KNaBaCu<sub>4</sub>O<sub>8</sub> (Pmmn) was studied in r²SCAN, where its crystal density equals 4.16 g cm⁻³, its energy above the convex hull of competing phases equals 31 meV/atom and its atomization energy per atom equals 4.08 eV/atom.